DFT results

1. SiC(110) [F-43m]/Te2SO7(010) stack: r²SCAN+rVV10 with HSE06 band edges valence-band offset (SiC minus Te2SO7) 2.35 eV, conduction-band offset (SiC minus Te2SO7) -0.25 eV
2. ZnO(10-10)/ZnP2(001) stack: r²SCAN+rVV10 with HSE06 band edges valence-band offset (ZnO minus ZnP2) -1.69 eV, conduction-band offset (ZnO minus ZnP2) -1.29 eV
3. Na2O(111)/InS(010) stack: r²SCAN+rVV10 with HSE06 band edges valence-band offset (Na2O minus InS) 0.84 eV, conduction-band offset (Na2O minus InS) 2.54 eV
4. orthorhombic SrZrO3(010)/Ge(100) stack: r²SCAN+rVV10 with HSE06 band edges (remark: this method missed its lab check) valence-band offset (SrZrO3 minus Ge) -3.36 eV, conduction-band offset (SrZrO3 minus Ge) 1.27 eV